Computed values

| Crystal | Symmetry | Theory | Result |
|---|---|---|---|
| hexagonal SrHfCu4Al2 | P-6m2, no. 187 | DFT-r2SCAN | plasma frequency 3.80 eV; rms Fermi velocity 4.98 ×10⁵ m/s; resistivity times mean free path 19.3 ×10⁻¹⁶ Ω m²; lowest plasma frequency 1.91 eV; highest plasma frequency 4.45 eV; resistivity times mean free path along best axis 14.4 ×10⁻¹⁶ Ω m² |
| tetragonal NiIrPt | P4mm, no. 99 | DFT-r2SCAN | plasma frequency 3.99 eV; rms Fermi velocity 3.38 ×10⁵ m/s; resistivity times mean free path 11.9 ×10⁻¹⁶ Ω m²; lowest plasma frequency 2.19 eV; highest plasma frequency 4.64 eV; resistivity times mean free path along best axis 8.96 ×10⁻¹⁶ Ω m² |
| ScMgAuZn | F-43m | DFT-r2SCAN | plasma frequency 5.58 eV; rms Fermi velocity 6.29 ×10⁵ m/s; resistivity times mean free path 11.1 ×10⁻¹⁶ Ω m² |
| tetragonal EuPdSi3 | I4mm, no. 107 | DFT-r2SCAN | plasma frequency 4.31 eV; rms Fermi velocity 5.52 ×10⁵ m/s; resistivity times mean free path 15.4 ×10⁻¹⁶ Ω m²; lowest plasma frequency 3.32 eV; highest plasma frequency 4.72 eV; resistivity times mean free path along best axis 13.3 ×10⁻¹⁶ Ω m² |
| monoclinic HfZrTiNi3PdAs4 | Pm, no. 6 | DFT-r2SCAN | plasma frequency 0.86 eV; rms Fermi velocity 1.86 ×10⁵ m/s; resistivity times mean free path 132 ×10⁻¹⁶ Ω m²; lowest plasma frequency 0.60 eV; highest plasma frequency 1.05 eV; resistivity times mean free path along best axis 84.1 ×10⁻¹⁶ Ω m² |
| orthorhombic K3AgSe4 | Immm, no. 71 | r2SCAN+rVV10 | plasma frequency 2.46 eV; rms Fermi velocity 3.76 ×10⁵ m/s; resistivity times mean free path 36.7 ×10⁻¹⁶ Ω m²; lowest plasma frequency 0.49 eV; highest plasma frequency 4.17 eV; resistivity times mean free path along best axis 13.4 ×10⁻¹⁶ Ω m² |
| hexagonal HfMnGe | P-62m, no. 189 | DFT-r2SCAN | plasma frequency 2.35 eV; rms Fermi velocity 2.94 ×10⁵ m/s; resistivity times mean free path 29.2 ×10⁻¹⁶ Ω m²; lowest plasma frequency 1.73 eV; highest plasma frequency 3.24 eV; resistivity times mean free path along best axis 16.2 ×10⁻¹⁶ Ω m² |
| orthorhombic Y3Pd | Cmcm, no. 63 | DFT-r2SCAN | plasma frequency 1.93 eV; rms Fermi velocity 2.15 ×10⁵ m/s; resistivity times mean free path 31.0 ×10⁻¹⁶ Ω m²; lowest plasma frequency 1.06 eV; highest plasma frequency 2.44 eV; resistivity times mean free path along best axis 20.9 ×10⁻¹⁶ Ω m² |